DFT results

Formula  Case  Theory  Remark  Result
slab model of the monoclinic Hf0.5Zr0.5O2 (-111) surface (P21/c, free-standing, 6 cation layers)  Hf and Zr in alternate planes, 2×1 cell, bare, doped with 1 Si for Hf per 88 Å² cell, dopants in the second cation layer  r2SCAN+rVV10  not checked against measurements  average bond-vector distortion on doping, cation layer 1 counted from the dopant side 0.11 Å; average bond-vector distortion on doping, cation layer 2 counted from the dopant side 0.23 Å; average bond-vector distortion on doping, cation layer 3 counted from the dopant side 0.10 Å; average bond-vector distortion on doping, cation layer 4 counted from the dopant side 0.03 Å; average bond-vector distortion on doping, cation layer 5 counted from the dopant side 0.01 Å; average bond-vector distortion on doping, cation layer 6 counted from the dopant side 0.00 Å
Pca2_1 Hf0.5Zr0.5O2 (100) slab in vacuum (6 cation layers)  polar axis c, Hf and Zr in alternate planes, 1×2 cell, bare, doped with 2 La for Hf and 1 O vacancy per 51 Å² cell, dopants in the outermost cation layer at the face with the lower vacuum level before doping  r2SCAN+rVV10  not checked against measurements; the doped film is only metastable  mean change on doping in the bond vectors of cation layer 1, counted from the face with the higher vacuum level before doping 0.02 Å; mean change on doping in the bond vectors of cation layer 2, counted from the face with the higher vacuum level before doping 0.03 Å; mean change on doping in the bond vectors of cation layer 3, counted from the face with the higher vacuum level before doping 0.05 Å; mean change on doping in the bond vectors of cation layer 4, counted from the face with the higher vacuum level before doping 0.16 Å; mean change on doping in the bond vectors of cation layer 5, counted from the face with the higher vacuum level before doping 0.41 Å; mean change on doping in the bond vectors of cation layer 6, counted from the face with the higher vacuum level before doping 0.97 Å
slab model of the monoclinic HfO2 (001) surface (P21/c, free-standing, 6 cation layers)  2×1 cell, bare, doped with 2 In for Hf and 1 O vacancy per 53 Å² cell, dopants in the outermost cation layer  r2SCAN+rVV10  not checked against measurements  average bond-vector distortion on doping, cation layer 1 counted from the dopant side 0.59 Å; average bond-vector distortion on doping, cation layer 2 counted from the dopant side 0.11 Å; average bond-vector distortion on doping, cation layer 3 counted from the dopant side 0.04 Å; average bond-vector distortion on doping, cation layer 4 counted from the dopant side 0.02 Å; average bond-vector distortion on doping, cation layer 5 counted from the dopant side 0.01 Å; average bond-vector distortion on doping, cation layer 6 counted from the dopant side 0.00 Å
free-standing (101) slab of tetragonal (P42/nmc) Hf0.5Zr0.5O2 with 6 cation layers  indexed on a 3.6 × 3.6 × 5.2 Å cell, Hf and Zr in alternate planes, 1×2 cell, bare, doped with 2 Y for Hf and 1 O vacancy per 90 Å² cell, dopants in the second cation layer at the face with the lower vacuum level before doping  r2SCAN+rVV10  not checked against measurements  mean change on doping in the bond vectors of cation layer 1, counted from the face with the higher vacuum level before doping 0.02 Å; mean change on doping in the bond vectors of cation layer 2, counted from the face with the higher vacuum level before doping 0.03 Å; mean change on doping in the bond vectors of cation layer 3, counted from the face with the higher vacuum level before doping 0.06 Å; mean change on doping in the bond vectors of cation layer 4, counted from the face with the higher vacuum level before doping 0.12 Å; mean change on doping in the bond vectors of cation layer 5, counted from the face with the higher vacuum level before doping 0.36 Å; mean change on doping in the bond vectors of cation layer 6, counted from the face with the higher vacuum level before doping 0.60 Å
a free-standing (111) film of 6 cation layers cut from polar orthorhombic (Pca21) HfO2  polar axis c, 1×2 cell, with 2 × (OH⁻ added on the positive face and H⁺ added on the negative face), doped with 2 La for Hf and 1 O vacancy per 90 Å² cell, dopants in the outermost cation layer at the polarization's positive face  r2SCAN+rVV10  not checked against measurements  dopant-induced mean bond-vector change of cation layer 1 (layers counted from the polarization's positive face) 0.41 Å; dopant-induced mean bond-vector change of cation layer 2 (layers counted from the polarization's positive face) 0.08 Å; dopant-induced mean bond-vector change of cation layer 3 (layers counted from the polarization's positive face) 0.02 Å; dopant-induced mean bond-vector change of cation layer 4 (layers counted from the polarization's positive face) 0.00 Å; dopant-induced mean bond-vector change of cation layer 5 (layers counted from the polarization's positive face) 0.00 Å; dopant-induced mean bond-vector change of cation layer 6 (layers counted from the polarization's positive face) 0.00 Å
slab model of the monoclinic ZrO2 (001) surface (P21/c, free-standing, 6 cation layers)  2×1 cell, bare, doped with 1 Zn for Zr and 1 O vacancy per 54 Å² cell, dopants in the outermost cation layer  r2SCAN+rVV10  not checked against measurements  average bond-vector distortion on doping, cation layer 1 counted from the dopant side 0.49 Å; average bond-vector distortion on doping, cation layer 2 counted from the dopant side 0.24 Å; average bond-vector distortion on doping, cation layer 3 counted from the dopant side 0.07 Å; average bond-vector distortion on doping, cation layer 4 counted from the dopant side 0.03 Å; average bond-vector distortion on doping, cation layer 5 counted from the dopant side 0.02 Å; average bond-vector distortion on doping, cation layer 6 counted from the dopant side 0.01 Å
free-standing (101) slab of tetragonal (P42/nmc) HfO2 with 6 cation layers  indexed on a 3.6 × 3.6 × 5.2 Å cell, bare, doped with 2 Gd for Hf and 1 O vacancy per 45 Å² cell, dopants in the middle layers  r2SCAN+rVV10  not checked against measurements; the doped film is only metastable  mean change on doping in the bond vectors of cation layer 1, counted from the surface, mean of both faces 0.19 Å; mean change on doping in the bond vectors of cation layer 2, counted from the surface, mean of both faces 0.29 Å; mean change on doping in the bond vectors of cation layer 3, counted from the surface, mean of both faces 0.24 Å
slab model of the monoclinic HfO2 (111) surface (P21/c, free-standing, 6 cation layers)  bare, doped with 1 Ti for Hf per 49 Å² cell, dopants in the second cation layer  r2SCAN+rVV10  not checked against measurements  average bond-vector distortion on doping, cation layer 1 counted from the dopant side 0.05 Å; average bond-vector distortion on doping, cation layer 2 counted from the dopant side 0.07 Å; average bond-vector distortion on doping, cation layer 3 counted from the dopant side 0.03 Å; average bond-vector distortion on doping, cation layer 4 counted from the dopant side 0.01 Å; average bond-vector distortion on doping, cation layer 5 counted from the dopant side 0.00 Å; average bond-vector distortion on doping, cation layer 6 counted from the dopant side 0.00 Å
slab model of the monoclinic Hf0.5Zr0.5O2 (-111) surface (P21/c, free-standing, 6 cation layers)  Hf and Zr in alternate planes, bare, doped with 1 N for O and 1 F for O per 44 Å² cell, dopants in the outermost cation layer  r2SCAN+rVV10  not checked against measurements  average bond-vector distortion on doping, cation layer 1 counted from the dopant side 0.14 Å; average bond-vector distortion on doping, cation layer 2 counted from the dopant side 0.04 Å; average bond-vector distortion on doping, cation layer 3 counted from the dopant side 0.01 Å; average bond-vector distortion on doping, cation layer 4 counted from the dopant side 0.00 Å; average bond-vector distortion on doping, cation layer 5 counted from the dopant side 0.00 Å; average bond-vector distortion on doping, cation layer 6 counted from the dopant side 0.00 Å
a free-standing (100) film of 6 cation layers cut from polar orthorhombic (Pca21) HfO2  polar axis c, 1×2 cell, bare, doped with 1 Ce for Hf per 51 Å² cell, dopants in the second cation layer  r2SCAN+rVV10  not checked against measurements  average bond-vector distortion on doping, cation layer 1 counted from the dopant side 0.09 Å; average bond-vector distortion on doping, cation layer 2 counted from the dopant side 0.11 Å; average bond-vector distortion on doping, cation layer 3 counted from the dopant side 0.05 Å; average bond-vector distortion on doping, cation layer 4 counted from the dopant side 0.01 Å; average bond-vector distortion on doping, cation layer 5 counted from the dopant side 0.00 Å; average bond-vector distortion on doping, cation layer 6 counted from the dopant side 0.00 Å
Pca2_1 HfO2 (100) slab in vacuum (6 cation layers)  polar axis c, 1×2 cell, bare, doped with 1 Y for Hf and 1 interstitial H per 51 Å² cell, dopants in the second cation layer  r2SCAN+rVV10  not checked against measurements; includes a move of the H to the surface  average bond-vector distortion on doping, cation layer 1 counted from the dopant side 0.16 Å; average bond-vector distortion on doping, cation layer 2 counted from the dopant side 0.11 Å; average bond-vector distortion on doping, cation layer 3 counted from the dopant side 0.05 Å; average bond-vector distortion on doping, cation layer 4 counted from the dopant side 0.01 Å; average bond-vector distortion on doping, cation layer 5 counted from the dopant side 0.01 Å; average bond-vector distortion on doping, cation layer 6 counted from the dopant side 0.00 Å
a free-standing (100) film of 6 cation layers cut from β (C2/m) Ga2O3  indexed on a 12.2 × 3.0 × 5.8 Å cell, 2×1 cell, bare, doped with 1 Mg for Ga and 1 interstitial H per 35 Å² cell, dopants in the middle layers  r2SCAN+rVV10  not checked against measurements  mean change on doping in the bond vectors of cation layer 1, counted from the surface, mean of both faces 0.01 Å; mean change on doping in the bond vectors of cation layer 2, counted from the surface, mean of both faces 0.03 Å; mean change on doping in the bond vectors of cation layer 3, counted from the surface, mean of both faces 0.09 Å